Simulation summary

Formula  Symmetry  System  Theory  Remark  Result
HgZnCd4S4Se2  Cm, monoclinic  -  DFT (PBEsol)  -  formation energy per atom -0.55 eV/atom
Pb6S5Te  P-3m1  Sb substituting for S (site 2 of 3), 1 in 15  hybrid DFT (HSE06)  doubtful  total spin magnetic moment of the cell 0.500 Bohr magnetons; maximum spin magnetic moment on a single atom 0.056 Bohr magnetons
Nb2HfSnS8  P2/m, monoclinic  neutral missing sulfur atom (next to 1 Hf and 2 Nb), 24-atom cell  r2SCAN+D3(BJ)  -  N(E) within ~0.4 eV of EF 0.337 states/eV per atom
TaRu3Si2  P4/mmm  (101) surface, 11.1 Å film  DFT (PBEsol)  -  N(E) within ~0.2 eV of EF 0.539 states/eV per atom
Tl2PdHgCl6  C2/m  -  DFT (r2SCAN)  doubtful  electron band mass 1.72 m_e
Cu3Ag5Co4  P3m1, trigonal  -  DFT (PBEsol)  -  lattice parameter along the a axis 2.672 Å; lattice parameter c 26.02 Å
Zn2CdS3  Imm2, orthorhombic  neutral zinc on the cadmium site, 30-atom cell, from the pure elements  vdW-DF-cx  doubtful: it includes the strain energy of another functional's geometry  formation enthalpy -0.34 eV
HfZr2Pd  P4/mmm  Cu substituting for Pd, 1 in 8  SOGGA  doubtful: it includes the strain energy of another functional's geometry  energy of substitution 1.08 eV